Crystal	Case	Theory	Remark	¹⁷O isotropic hyperfine coupling constant [MHz]	Smallest-magnitude principal value of the ¹⁷O hyperfine tensor [MHz]	Intermediate-magnitude principal value of the ¹⁷O hyperfine tensor [MHz]	Oxygen-17 principal hyperfine parameter A of largest magnitude [MHz]
amorphous phase of In-Ga-Zn-O with 1:4:1 cation stoichiometry	O atom (neighbours Ga at 1.85 Å (which has 4 O), Ga at 1.90 Å (3 O), In at 2.14 Å (6 O); 2.48 Å from the defect) at an O vacancy with one H 2.3 Å away (charge 0; as H on metal; the missing O was bonded to 1 In and 2 Ga; the metals nearest to the vacant site are Ga at 1.7 Å, Ga at 2.0 Å, In at 2.2 Å, Zn at 3.1 Å and Ga at 3.2 Å)	r2SCAN	not checked against measurements; a learned potential made the glass; this form is never the stable one in HSE06	-30.9	-22.9	-23.0	-46.7
amorphous phase of In-Ga-Zn-O with 2:1:1 cation stoichiometry	O atom (neighbours Zn at 1.93 Å (which has 3 O), In at 2.07 Å (4 O), In at 2.14 Å (6 O); 2.59 Å from the defect) at an O vacancy with one H 2.0 Å away (charge 0; as H on metal; the missing O was bonded to 1 In, 1 Ga and 1 Zn; the metals nearest to the vacant site are Ga at 1.7 Å, In at 2.3 Å, Zn at 2.6 Å, Zn at 2.9 Å and Ga at 3.4 Å)	HSE06 on r²SCAN geometries	not checked against measurements; a learned potential made the glass; this form is never the stable one in HSE06	-18.6	-6.6	-7.5	-41.8
a-Ga-Zn-O (cation ratio Ga:Zn = 1:1)	O atom (neighbours Ga at 1.86 Å (which has 4 O), Ga at 1.86 Å (3 O), Zn at 2.01 Å (4 O); 2.89 Å from the defect) at an O vacancy holding one H (charge 0; as H on metal; the missing O was bonded to 2 Ga and 1 Zn; nearest metals Ga at 1.8 Å, Ga at 1.8 Å, Ga at 3.5 Å, Zn at 3.6 Å and Zn at 3.6 Å)	HSE06 on r²SCAN geometries	not checked against measurements; a learned potential made the glass; this form is never the stable one in HSE06	-86.0	-72.0	-73.0	-113
amorphous In-Ga-Zn oxide (In:Ga:Zn = 2:1:3)	O atom (neighbours Zn at 1.96 Å (which has 3 O), Zn at 2.01 Å (4 O), In at 2.21 Å (5 O), In at 2.23 Å (5 O); 3.14 Å from the defect) at an O vacancy with one H 3.5 Å away (charge 0; as H on metal; the missing O was bonded to 1 Ga and 3 Zn; the metals nearest to the vacant site are Zn at 1.6 Å, Zn at 2.0 Å, Zn at 2.0 Å, Zn at 2.2 Å and Zn at 3.2 Å)	HSE06 on r²SCAN geometries	not checked against measurements; a learned potential made the glass; this form is never the stable one in HSE06	-47.1	-37.6	-37.6	-66.0